Computed values

PtTe5 (space group C2/m, No. 12)
functional: r2SCAN+rVV10
Fermi-level density of states g(EF) in the presence of SOC: 0.34 per eV per atom

CsCaBi (space group P4/nmm, No. 129)
functional: r2SCAN+rVV10
heat of formation: -0.9 eV per atom

SrCrAsO6 (space group P312)
functional: r2SCAN+U
effective density of states at the valence band edge at room temperature: 7.4e+19 per cm³
energy offset ΔE to the next same-spin valence band: 0.93 eV
energy separation between the spin-up and spin-down valence-band maxima: 0.91 eV

Li2CaTa2O7 (space group Cmcm, No. 63)
functional: r2SCAN
E_hull: 6 meV/atom
E_coh: 6.46 eV per atom
mass density: 6.37 g/cm3
formation energy E_f calculated with spin–orbit coupling (SOC): -3.038 eV per atom

AgRhF5 (space group C2/c, No. 15)
functional: r2SCAN
DOS at EF: 0.31 per eV per atom

La2ZnMnO6 (space group R-3)
functional: r2SCAN+U shifted to the HSE06 gap
static index of refraction (electronic only): 2.30
ε∞: 5.29
n at 589 nm: 2.40
long-wavelength birefringence: 0.052
double refraction for 589 nm light: 0.058
Abbe coefficient: 17

CaSbO2I (space group Cmcm)
functional: r2SCAN
5p-projected electron count per I site in the occupied bands: 5.6
occupied I 5p band center relative to the valence band maximum: -1.80 eV

Y4Ru3Ag (space group P4/mmm)
functional: r2SCAN
CIELAB lightness: 74
CIELAB a*: -3
b* (CIELAB color): 7
C*ab: 8

MgPt2Cu (space group I4/mmm)
functional: r2SCAN
ε″ (interband, 3 eV): 11
ε″ (interband, 5 eV): 5.9

Mg3ZnGa2 (space group Cmmm, No. 65)
functional: r2SCAN
ε″ (interband, 0.5 eV): 62
ε″ (interband, 0.75 eV): 30
ε″ (interband, 1 eV): 22
ε″ (interband, 1.25 eV): 31
ε″ (interband, 1.5 eV): 20
ε″ (interband, 2 eV): 15

FeP2O7 (space group C2/m, No. 12)
functional: r2SCAN+U
heat of formation: -2.0 eV per atom

CaZrZn17 (space group R3m, No. 160)
functional: r2SCAN
incompressibility: 95 GPa

Ti6MnAs2 (space group P-62m, No. 189)
functional: r2SCAN
worst-axis ρ0λ: 42.9 ×10⁻¹⁶ Ω m²
current spin polarisation P: 33 %

Ra4GdMn3O12 (space group R-3m, No. 166)
functional: HSE06
theoretical energy gap: 0.2 eV

Rb2Hg(SeO3)2 (space group R-3m)
functional: r2SCAN
VB1–VB2 splitting: 0.00 eV

SrZnAl3 (space group Cmcm, No. 63)
functional: r2SCAN
C_abs/V of a small sphere in water (400–700 nm): 10 μm²/μm³
C_abs/V of a small sphere in water (700–1350 nm): 5.2 μm²/μm³